First-principles data

## amorphous indium zinc oxide with an atomic In:Zn ratio of 1:5, O atom (bonded to 4 Zn; 3.55 Å from the defect) at interstitial H (charge -1; as H on metal; nearest metals Zn at 1.6 Å, In at 2.1 Å, Zn at 2.6 Å, Zn at 3.2 Å and Zn at 3.2 Å)
HSE06 on r2SCAN geometries results
remark: such values missed their lab check; a learned potential made the glass; usually not the lowest form at this charge
¹⁷O QCC (C_Q): -2.72 MHz

## YRuSi (Pnma, orthorhombic), r2SCAN structure, axes b < a < c
HSE06 results
G/A (ballistic) across (001): 0.396 ×10¹⁵ S/m²
G/A (ballistic) across (100): 0.285 ×10¹⁵ S/m²
G/A (ballistic) across (010): 0.489 ×10¹⁵ S/m²
G/A (ballistic) across (110): 0.449 ×10¹⁵ S/m²
G/A (ballistic) across (101): 0.344 ×10¹⁵ S/m²
G/A (ballistic) across (011): 0.483 ×10¹⁵ S/m²

## dissociation of Al(Me-amd)I* into AlI* and Me-amd* on Al/Ir-terminated IrAl(110), Me-amd: N,N'-dimethylacetamidinate
rev-vdW-DF2 results
remark: this method puts whole depositions too far uphill
energy of reaction with all species adsorbed separately: 0.36 eV

## β-Si3N4 (0001) surface with NH2 and NH densities of 6.0 and 6.0 nm⁻², respectively, reaction N-H* + SiH3(NSi2H6) → N-SiH3* + disilazane (first ligand exchange), 1.50 nm² cell
HSE06-D3(BJ)//r2SCAN+rVV10 results
remark: r2SCAN+rVV10 missed its lab check on barriers; a higher saddle may lie on the way; a lower path may exist
barrier height referenced to the adsorbed state: 0.90 eV
ΔE_TS with reactants at infinite separation as reference: 0.29 eV
backward barrier from the adsorbed products: 1.02 eV
effective energy barrier including the desorption step (largest climb from any state to any later state): 0.90 eV

## neutral Si atom interacting with a neutral Cs atom in vacuum, lowest electronic state found, relative to the separate atoms
scalar-relativistic CCSD(T) results
remark: not checked against measurements
interatomic potential energy U(r) at r = 2.2 Å: 1.685 eV
interatomic potential energy U(r) at r = 2.4 Å: 0.532 eV
interatomic potential energy U(r) at r = 2.6 Å: -0.498 eV
interatomic potential energy U(r) at r = 2.8 Å: -1.152 eV

## hydroxylated ZrO2(-111) in the monoclinic phase, with 4.5 bridging OH/nm², reaction C4H9O2* + H2O → C4H10O2 + OH* at a full inhibitor layer of butanal (bound by butanal + H* → C4H9O*; 3.0 per nm²), 1.33 nm² cell, gas at 10 Pa
transition-state theory on ωB97M-V//r2SCAN+rVV10 results
remark: r2SCAN+rVV10 missed its lab check on layers' densities and losses; a higher saddle may lie on the way
base-10 logarithm of the per-site net rate in s⁻¹ at 150 °C, assuming no competing reactions: -13.7
base-10 logarithm of the per-site net rate in s⁻¹ at 250 °C, assuming no competing reactions: -7.9
base-10 logarithm of the per-site net rate in s⁻¹ at 350 °C, assuming no competing reactions: -5.4
base-10 logarithm of the per-site net rate in s⁻¹ at 450 °C, assuming no competing reactions: -3.7

## gas-phase reaction Fe(C6H6)(C4H6) → Fe(C4H6) + C6H6, C4H6: butadiene
r2SCAN-D4//PBE0-D3(BJ) results
remark: not checked against measurements
bond strength as the dissociation enthalpy at T = 298 K: 230.4 kJ/mol

## one tungsten atom incorporated on the nickel sublattice of NiAl at 4.2 Å below the Al/Ni-terminated (110) face
rev-vdW-DF2 results
W z-coordinate relative to the top atoms of the clean slab (positive towards vacuum): -4.10 angstrom
off-site relaxation distance of tungsten: 0.05 angstrom
d_min(W–Al): 2.56 angstrom
d_min(W–Ni): 2.88 angstrom
Bader effective charge of W: -2.67 e
largest host-lattice atomic displacement u_max: 0.14 angstrom

## Co grown pseudomorphically on Ni(100)
r2SCAN+rVV10 results
biaxial misfit strain relative to fcc (100) at equal atomic volume (tensile positive): -0.4 %

## α-phase Al2O3(0001) surface after hydroxylation, with an areal density of bridging OH of 15.3 nm⁻², reaction (O)2AlEt* + H2O → (O)2Al(OH)* + C2H6 (co-reactant's ligand exchange; following O-H* + AlEt3 → O-AlEt2* + C2H6 and then O-H* + O-AlEt2* → (O)2AlEt* + C2H6; the grafted Al is bonded to one Al, two O and one OH of the surface), 1.37 nm² cell
r2SCAN+rVV10 results
remark: the saddle covers only a later part of the step
lower bound on the imaginary frequency of the transition state: 698 cm-1

## bare Co(0001), S atom (in CH3S; bonded to C, and to 3 Co of the surface) of reacted MeSH (split into CH3S (on Co) and H (on Co)), coverage 1.19 per nm²
PBEsol ΔSCF on r2SCAN+rVV10 geometries results
remark: its lab check passed, but had no case like this; other products may be lower
Fermi-referenced S 2p3/2 XPS binding energy calibrated to a single measured peak: 162.42 eV

## low-density a-InGaZnO4 model with ρ = 5.53 g·cm⁻³, Ga atom (bonded to 4 O; 3.95 Å from the defect) at an O vacancy holding two H (charge +2; as one H on metal and a hydroxyl; the missing O was bonded to 2 In and 1 Zn; nearest metals In at 2.1 Å, In at 2.1 Å, Zn at 2.6 Å, Zn at 3.6 Å and Zn at 3.6 Å)
HSE06 on r2SCAN geometries results
remark: such values missed their lab check; a learned potential made the glass
⁷¹Ga quadrupole coupling C_Q (eQV_zz/h): -25.7 MHz

## the aqueous cleavage of the Si-O bond of Si(OH)3-OGe(OH)3 (a cluster model of SiGe's oxide) by water, 3 further explicit waters, in pure water, associative path
PBE0-D3(BJ)/SMD//B3LYP-D4 results
remark: this method missed its lab check; the change with temperature is unreliable
lg(k/s⁻¹) per bond from Eyring theory in pure H2O at 80 °C: 0.5
lg(k/s⁻¹) per bond from Eyring theory in pure H2O at 160 °C: 0.7

## wurtzite Al0.75Sc0.25N with Be on 4.17% of the cation sites and O on 4.17% of the anion sites, stress-free, one quasi-random Al34Sc12Be2N46O2 cell
r2SCAN results
remark: not checked against measurements
a lattice parameter: 3.224 angstrom
cell parameter c: 4.981 angstrom

## Cl in place of one Sc atom 2.6 Å below the Al/Sc-terminated Al3Sc(111) surface, Cl relaxes off the site
rev-vdW-DF2 results
Cl z-coordinate relative to the top atoms of the clean slab (positive towards vacuum): -1.58 angstrom
off-site relaxation distance of chlorine: 1.24 angstrom
d_min(Cl–Al): 2.52 angstrom
d_min(Cl–Sc): 2.82 angstrom
Bader effective charge of Cl: -1.06 e
largest host-lattice atomic displacement u_max: 0.62 angstrom

## Ru(0001), with a quarter layer of O in hcp hollows (2×2), surface O atom (bonded to 2 Ru, and to Mo of the adsorbate; 0.4 Å above the adsorbate-free surface's top heavy atom) beside reacted MoO2Cl2 (split into ClMoO2 (on O and Ru) and Cl (on Ru)), coverage 0.99 per nm²
r2SCAN on r2SCAN+rVV10 geometries results
remark: other products may be lower
Bader charge on O in the ground state: -0.97 e
O Bader charge (core-hole state, incl. hole charge): -0.70 e

## Sc-doped wurtzite GaN with Sc on 50% of cation sites, (0001) film at +1% biaxial strain, one quasi-random Ga24Sc24N48 cell, uniform polarization reversal through the layered hexagonal structure
r2SCAN results
remark: not checked against measurements
ferroelectric switching barrier: 142.0 meV per formula unit
energy difference between the reversed and initial states at fixed dopant positions: 2.0 meV per formula unit

## Pca2_1 HfO2 (011) slab in vacuum (8 cation layers), polar axis c, with 4 H2O taken up on each face per 37 Å² cell
LDA on r2SCAN+rVV10 geometries results
remark: not checked against measurements
E(parent bulk) − E(monoclinic P21/c bulk): 48.6 meV per cation

## gas-phase reaction Hf(MeCp)2Me(OMe) + HF → Hf(MeCp)2MeF + MeOH
ωB97M(2)//PBE0-D3(BJ) results
remark: not checked against measurements
reaction enthalpy change, ΔH_rxn (298 K): -46.8 kJ/mol

## HfO2 (polar orthorhombic Pca2₁) doped with La on 6.25% of the cation sublattice and charge-balanced by vacancies on 1.56% of O sites, (111) film at +1% biaxial strain, one quasi-random Hf30La2O63 cell
r2SCAN+rVV10 results
remark: not checked against measurements
a lattice parameter: 5.284 angstrom
b-axis lattice parameter: 5.066 angstrom
cell parameter c: 5.109 angstrom

## gas-phase reaction CHCCHCCF2 → CHCCCCF2 + H
RPBE//PBE0-D3(BJ) results
molar enthalpy of reaction at 298 K: 299.3 kJ/mol

## gas-phase dissociative ionization e⁻ + GeHMe2 → GeHMe + CH3⁺ + 2 e⁻
r2SCAN-D4//ωB97X-D3(BJ) results
remark: not checked against measurements
thermochemical threshold E_th(0 K): 12.28 eV

## P42/nmc tetragonal HfO2, Er on 6.25% of cation sites, compensating O vacancies on 1.56% of O sites, clamped to the polar phase's (111) plane at 0% biaxial strain, in its own lowest orientation, one quasi-random Hf30Er2O63 cell
r2SCAN results
remark: not checked against measurements; the tetragonal cell is distorted, and is tetragonal only on average; 4f levels left out
calculated energy gap (counting any defect levels): 4.99 eV

## amorphous In-Ga-Zn oxide (In:Ga:Zn = 1:2:1), O atom (bonded to 2 Ga and 1 Zn; 2.91 Å from the defect) at an O vacancy holding one H (charge -1; as H on metal; the missing O was bonded to 1 Ga and 3 Zn; nearest metals Zn at 1.7 Å, Zn at 1.8 Å, Zn at 2.3 Å, Ga at 2.8 Å and In at 3.5 Å)
HSE06 on r2SCAN geometries results
remark: such values missed their lab check; a learned potential made the glass; metals trap two of the electrons, and in HSE06 such forms are almost never as stable as charge +1
¹⁷O QCC (C_Q): 5.38 MHz

## perovskite-type SrTiO3 in which lanthanum replaces 2 of the strontium atoms and gallium replaces 2 of the titanium atoms in 8 formula units, one quasi-random cell, stress-free, space group Amm2, pseudocubic axes a ≤ b ≤ c, single domain at 0 K and fixed strain
LDA results
remark: the same calculation in r2SCAN+rVV10 missed its lab check; functionals disagree over twofold along one direction; functionals disagree on whether it's polar; the cell is polar, so this may be a frozen ferroelectric's response; omits the quantum motion that keeps real SrTiO3 non-polar
isotropic average of the static dielectric tensor: 159
ε_a(0): 220
static permittivity ε_b: 129
static ε_r along c: 129

## amorphous InGaZnO_x (In/Ga/Zn molar ratio 1/3/6), Zn atom (neighbours O at 1.90, 1.95, 2.05 and 2.07 Å; nearest metal Zn at 2.83 Å; 4.55 Å from the defect) at an O vacancy (charge +1; the missing O was bonded to 1 In, 2 Ga and 1 Zn; nearest metals Ga at 1.7 Å, Zn at 2.2 Å, In at 2.6 Å, Ga at 2.8 Å and Ga at 3.1 Å)
r2SCAN results
remark: a learned potential made the glass; this form is never the stable one in HSE06
s-orbital spin population in the atom's PAW sphere: 0.004 electrons
p-electron spin moment of the atom within its PAW sphere: 0.002 electrons
d-projected spin population within the atomic PAW sphere: 0.001 electrons

## the aqueous equilibrium [Cu(H2O)4]⁺ + HS⁻ ⇌ [Cu(HS)(H2O)] + 3 H2O, ligand, in any protonation state: sulfide
LC-ωPBE-D3(BJ)/SMD//B3LYP-D4 with no outer waters results
remark: the same calculation in ωB97M-V/SMD missed its lab check; the method's mean absolute error on like measurements is 8.8 log units
log10 of the association constant at 25 °C: 21.9

## diamond cubic Si (Fd-3m), interstitial B, charge +1, no free-carrier scattering, 1e20 defects/cm³
PBEsol (partly with r2SCAN force constants) + T-matrix and Boltzmann transport results
remark: the same calculation in r2SCAN missed its lab check on dopants that give free carriers; from a small supercell, whose images affect the defect strongly
mean phonon relaxation rate due to defect scattering at 1 THz: 0.027 ns⁻¹
mean phonon relaxation rate due to defect scattering at 1.5 THz: 0.18 ns⁻¹
mean phonon relaxation rate due to defect scattering at 2 THz: 0.74 ns⁻¹
mean phonon relaxation rate due to defect scattering at 3 THz: 19 ns⁻¹
mean phonon relaxation rate due to defect scattering at 4 THz: 60 ns⁻¹
mean phonon relaxation rate due to defect scattering at 6 THz: 140 ns⁻¹

## H2S adsorbed on bare Cu2O(111), coverage 0.81 per nm², intact
r2SCAN+rVV10 results
remark: distant slab atoms move, so it may depend on the cell's size; the surface is metastable, as it has a lower form
shortest S-Cu bond length between adsorbate and surface: 2.16 angstrom
largest S-H bond length change upon adsorption: 0.014 angstrom

## 3-hexyne adsorbed on bare α-MoO3(010), coverage 0.77 per nm², intact
r2SCAN+rVV10 results
remark: electrons probably enter the slab's conduction band, so it's sensitive to the cell and method; a bond of the surface opens
shortest C-Mo bond length between adsorbate and surface: 2.22 angstrom
shortest C-O bond length between adsorbate and surface: 1.30 angstrom
largest C-C bond length change upon adsorption: 0.230 angstrom
largest C-H bond length change upon adsorption: -0.014 angstrom

## amorphous InGaZnO_x (In/Ga/Zn molar ratio 2/1/1), O atom (bonded to 2 In, 1 Ga and 1 Zn at 1.90 to 2.41 Å), defect-free, quenched sample 2
r2SCAN results
remark: such values missed their lab check; a learned potential made the glass
¹⁷O QCC (C_Q): 3.08 MHz
electric field gradient asymmetry parameter: 0.71

## gas-phase reaction Ru(chd)(CO)2 + HOSiH2OSiH2OH → RuH(OSiH2OSiH2OH)(chd)(CO)2, second reactant: a molecular model of a pair of neighbouring silanols; surface modeled: silica; chd: 1,3-cyclohexadiene
transition-state theory with Eckart tunneling on ωB97M-V//ωB97X-D3(BJ) results
remark: not checked against measurements; a proton relay through the neighboring OH wasn't searched, and can be far lower
log10 of the bimolecular rate constant in cm³/(molecule·s) at 100 °C (high-pressure limit): -25.2
log10 of the bimolecular rate constant in cm³/(molecule·s) at 200 °C (high-pressure limit): -23.5
log10 of the bimolecular rate constant in cm³/(molecule·s) at 300 °C (high-pressure limit): -22.3
log10 of the bimolecular rate constant in cm³/(molecule·s) at 400 °C (high-pressure limit): -21.4